Simulation summary

Within r2SCAN meta-GGA, NiBa₂SbO₆ [R3̄m, #166] is found to have a magnetic moment per atom of 0.00 μB per atom.